Formula & Case & Theory & Remark & Result \\
\hline
W adatom on suspended single-layer 1H-MoS$_{2}$ with a single Nb_Mo substitution & - & RPBE on r2SCAN+rVV10 geometries & not checked against measurements; the path crosses beside the opening; assumes that the spin changes freely; a lower state that displaces an atom of the sheet isn't counted & barrier to pass through the sheet from its deepest site 2.59 eV \\
reaction of adsorbed Ta(CH$_{3}$)$_{3}$(NH$_{2}$)Cl$_{2}$ with adsorbed H to form adsorbed Ta(CH$_{3}$)$_{2}$(NH$_{2}$)Cl$_{2}$ and CH$_{4}$ on the N-terminated (10$\bar{1}$1) surface of ε-TaN & - & harmonic transition-state theory on RPBE//rev-vdW-DF2 & a bond is so stretched that an adsorbate may be little more than its pieces; a pose with a barely broken bond is lower; the barrier may be far too high, as the path may not begin at the reactant's lowest pose; the path may not begin at the reactant's pose & log10 of the forward rate constant in s⁻¹ (200 °C, per site at unit coverages) -0.9; log10 of the forward rate constant in s⁻¹ (300 °C, per site at unit coverages) 1.6; log10 of the forward rate constant in s⁻¹ (400 °C, per site at unit coverages) 3.4 \\
wurtzite Al0.67Sc0.33N with La on 8.33% of the cation sites & (0001) film at -1% biaxial strain, one quasi-random Al28Sc16La4N48 cell & GGA-PBEsol & the same calculation in r2SCAN+rVV10 missed its lab check & optical permittivity perpendicular to c 5.98; optical permittivity along c 6.13 \\
hydroxylated α-cristobalite SiO$_{2}$(101) (single silanols, 4.9 OH/nm²) & O atom (in ClH3MoO3; bonded to H and Mo; accepting an H bond from O; one of 2 alike) of the adsorbed product of the step O-MoCl2(OH)2* + H2O → O-MoCl(OH)3* + HCl (earlier: MoCl5 binds at O-H and loses Cl as HCl, then H2O replaces the grafted group's Cl with OH, releasing HCl (twice)), adsorbed at an areal density of 0.61/nm² & r2SCAN ΔSCF on r2SCAN+rVV10 geometries & its lab check passed, but had no case like this; the product may have lower forms & core-level O 1s binding energy (from the vacuum level of the adsorbate-free surface, calibrated to one measured line) 537.36 eV; core-level O 1s binding-energy shift (relative to the substrate's own line) -0.61 eV; initial-state part of the O 1s shift (relative to the substrate's own line) -0.09 eV; final-state (screening) part of the O 1s shift (relative to the substrate's own line) -0.52 eV \\